First-principles data

Crystal & System & Theory & Remark & Segregation energy from the ninth atomic layer to the top atomic layer, with that site's H released to the gas as ½ H$_{2}$, negative if favourable [eV] \\
\hline
H-covered Si(001)-2×1, strained by −1.5% in its plane & neutral Bi atom on Si's site, 2.29 nm² cell & HSE06-D3(BJ)//r²SCAN+rVV10 & r2SCAN+rVV10 missed its lab check; its electronic state is in doubt & -1.76 \\